First-principles data

Crystal & Symmetry & Theory & Remark & Result \\
\hline
ordered AlAs0.75Sb0.25 & P3m1 & PBEsol & - & hole eff. mass (directional harmonic avg.) 0.263 m_0; shear modulus (VRH average) 34.78 GPa; VRH Young's modulus 88.76 GPa; elastic constant C11 117.0 GPa; elastic constant C12 45.01 GPa \\
GePbN2O & Cm & r²SCAN & doubtful & hole eff. mass (directional harmonic avg.) 2.816 m_0 \\
ZnPb3S2Te2 & R3m & PBEsol & - & hole eff. mass (directional harmonic avg.) 0.678 m_0 \\
PbKCsF6 & P3m1 & HISS & doubtful & hole eff. mass (directional harmonic avg.) 4.814 m_0 \\
YIn2AlN4 & Pm & PBEsol & - & hole eff. mass (directional harmonic avg.) 1.524 m_0; shear modulus (VRH average) 49.54 GPa; VRH Young's modulus 133.0 GPa; Hill-averaged Poisson ratio 0.343; longitudinal wave velocity of the polycrystalline aggregate 6.002 km/s \\
BaAg2SnS2Te2 & C2 & r²SCAN & - & hole eff. mass (directional harmonic avg.) 0.523 m_0 \\
ordered Ga0.4Al0.6N & R3m & r²SCAN & - & hole eff. mass (directional harmonic avg.) 0.590 m_0 \\
ordered AuIn0.5Ga0.5S2 & I-4 & HLE17 & - & hole eff. mass (directional harmonic avg.) 0.325 m_0 \\
Sn2ZrC3 & Imm2 & r²SCAN & - & hole eff. mass (directional harmonic avg.) 0.582 m_0 \\
Ba4H4At3Br & I4mm & optB86b-vdW & - & hole eff. mass (directional harmonic avg.) 0.637 m_0 \\
CuNa5O4 & C2/m & PBEsol+U+D3(BJ) & doubtful & hole eff. mass (directional harmonic avg.) 7.157 m_0 \\
CoSiO3 & Pmma & TASK & doubtful & hole eff. mass (directional harmonic avg.) 3.894 m_0 \\